DFT results

crystal & space group & theory & lowest zone-center optical phonon frequency (negative if imaginary) [cm⁻¹] \\
\hline
Sc$_4$HfPd$_5$ & P4/mmm & DFT (PBEsol) & 43.07 \\
LaYSc$_2$O$_6$ & Pmn2$_1$ & MACE-MPA-0 (machine-learned potential) & 92.34 \\
Hf$_6$CuZn$_5$ & Immm & SevenNet-0 (machine-learned potential) & 33.88 \\
La$_3$Pt$_2$NiIn$_3$ & P-62m & PET-OMat-S (machine-learned potential) & 65.49 \\
Ru$_2$AgCu$_3$ & Amm2 & DFT (PBEsol) & 63.44 \\
TiV5 & Cmmm & MACE-MPA-0 (machine-learned potential) & 110.5 \\
CoPS & Pmn21 & DFT (PBEsol) & 197.7 \\
SrMg$_2$AuGa & I4mm & PET-OMAD-S (machine-learned potential) & 76.96 \\
RbNa$_2$SbO$_4$ & I-42m & DFT (PBEsol) & 92.19 \\
Au$_5$Sn$_2$Sb$_2$ & C2/m & DFT (PBEsol) & 22.16 \\
MgPbS2 & C2/m & PET-OMat-S (machine-learned potential) & -55.24 \\
Pt2Ga2Al & P-3m1 & DFT (PBEsol) & 93.03 \\